As measured, bulk Zr3Al (Pm-3m) has a band gap of 0 eV (a metal, no gap). Calculations on the (0001) surface plane of D019 Zr<sub>3</sub>Al (5.0 Å thick film) with AM05 yield a calculated bandgap of 0.00 eV.
With HSE06 hybrid DFT, we obtain for the (010) surface of orthorhombic CsPbBr3 in Pnma (4.5 Å film) a calculated bandgap of 4.69 eV.
With DFT (PBEsol), we obtain for the (10-10) surface plane of Sc<sub>2</sub>AlN<sub>3</sub> in P-3m1 (8.1 Å thick film) a calculated bandgap of 0.76 eV.
When GeBi2Te4 (R-3m) is measured, the band gap is 0.18 eV. Calculations on GeBi<sub>2</sub>Te<sub>4</sub> in R-3m with HSE06 hybrid DFT yield a calculated bandgap of 0.88 eV.
Calculations on Na<sub>2</sub>CeYSe<sub>4</sub> in C2/m with r2SCAN meta-GGA yield a calculated bandgap of 0.21 eV.
As measured, bulk ZrNiSn (half-Heusler, F-43m) has a band gap of 0.66 eV (single crystal, ARPES). Calculations on the (110) surface plane of half-Heusler zirconium nickel tin in F-43m (10.7 Å thick film) with DFT (PBE) yield a calculated bandgap of 0.00 eV.
With PBE+D4, we obtain for In<sub>5</sub>GaAs<sub>3</sub>Sb<sub>3</sub> in Pm a calculated bandgap of 0.00 eV.
With optB86b-vdW, we obtain for the (100) surface plane of ZrNiSi<sub>2</sub> in Pmn2<sub>1</sub> (5.8 Å thick film) a calculated bandgap of 0.00 eV.
Calculations on a sheet of SnPtSe<sub>4</sub> with HSE06 hybrid DFT yield a calculated bandgap of 1.56 eV.
Calculations on the (11-20) surface plane of Ru<sub>2</sub>N in R-3m (5.4 Å thick film) with WC yield a calculated bandgap of 0.00 eV.
Calculations on the (010) surface of Sr3P4 in Fdd2 (4.3 Å film) with HSE06 hybrid DFT yield a calculated bandgap of 2.00 eV.
With AM05, we obtain for the (010) surface of AuCuIn8 in C222 (6.1 Å film) a calculated bandgap of 0.00 eV.